DFT results

Within BEEF-vdW, the (100) face of tetragonal Zr₂TiGa₂ (P4/mbm, no. 127) (10.5 Å thick film) is found to have a WF of 3.96 eV.
Within HSE06, the (110) face of B1 PuTe (6.5 Å thick film) is found to have a WF of 2.88 eV.
The (001) face of monoclinic Ag₂CuIn₄ (C2/m, no. 12) (10.5 Å thick film) was studied in HSE06, where its WF equals 3.96 eV.
A (110) surface slab of Pd₃Te (approx. thickness 14 Å, Pt instead of the outermost Pd) was studied in HSEsol (remark: doubtful: the cells may differ in a second way, such as a distortion that only some of them made, so their differences needn't come from the stated change), where its WF equals 4.83 eV.
A (110) film of IrCoCuAl (about 8 Å thick, with Ru for the outermost Al) was studied in r2SCAN (remark: doubtful: the cell isn't fully relaxed), where its WF equals 5.06 eV.
Within HSE06, the (100) face of orthorhombic Ta₂Si (Pnma, no. 62) (16.8 Å thick film) is found to have a WF of 3.68 eV.
Within r2SCAN+SOC, the (110) surface of WCu4Al3 (P4/mmm) (9.7 Å film) is found to have a WF of 4.46 eV.
Within HISS, the (100) face of monoclinic SrCa₂Cu₉ (C2/m, no. 12) (4.2 Å thick film) (remark: doubtful) is found to have a WF of 3.16 eV.
Within PBEsol, a (100) surface slab of Co₃PtNi₂ (approximately 11 Å thick, indexed in the ordered unit cell, with Cu on the outermost Ni sites) is found to have a WF of 4.53 eV.
Within PBEsol, the (001) face of tetragonal Zr₄NbC₄ (I4/m, no. 87) (7.0 Å thick film) is found to have a WF of 3.71 eV.
The (110) surface of Ti2WAl (P4/mmm) (4.6 Å film) was studied in HSE06, where its WF equals 4.44 eV.
The (11-20) surface of NiAgF2 (R-3m) (4.4 Å film) was studied in HISS (remark: doubtful: this k-mesh is coarse for a metal), where its WF equals 2.98 eV.